Within r2SCAN+U and HSE06, MnGaO3 [Cmcm] is found to have an electronic part of the relative permittivity (ε_el) of 4.43, an ionic dielectric constant of 9.16, an optical index n of 2.11, an optical anisotropy Δn of 0.303, a reflectance R (hν < E_g) of 0.127 and an electronic polarizability volume of 6.69 Å³ per formula unit.
Ba3MoN4 [Pbca] was studied in HSE06 hybrid DFT, where its electronic part of the relative permittivity (ε_el) equals 5.00, its optical index n equals 2.24, its optical anisotropy Δn equals 0.072, its reflectance R (hν < E_g) equals 0.146 and its electronic polarizability volume equals 23.5 Å³ per formula unit.